At the rev-vdW-DF2 level, the band of the bend of OH bonded to Si (mixed with the skeletal bend at CH bonded to two C and Hf; Si-O stretch of OH bonded to Si; the lower in wavenumber of 2 such; one mode per cell) at the reacting site after the step O-H* + Hf(MeCp)2Me(OMe) → O-Hf(MeCp)2(OMe)* + CH4 on alpha-cristobalite SiO2 (101) surface carrying 4.9 × 10¹⁴ single silanols/cm² (computational cell 1.6 nm² in area) (remark: such values missed their lab check in r2SCAN+rVV10; the product may have lower forms) shows a harmonic wavenumber of 850 cm-1.
According to r2SCAN+rVV10, the band of the bend of SiH bonded to Cl and two Si (mixed with the wag of SiH2 bonded to two Si; the lower in wavenumber of 2 such; one mode per cell) at the reacting site before the step Cl* + H* → HCl(g) (with one atom from each of two neighbouring top atoms that aren't dimerised (SiH-Cl and SiH-H); each site atom also has an outer H) on otherwise H-covered Si(001)-2×1 (2.4 nm² cell) has a harmonic wavenumber of 648 cm-1 and a harmonic wavenumber with D in place of H of 483 cm-1.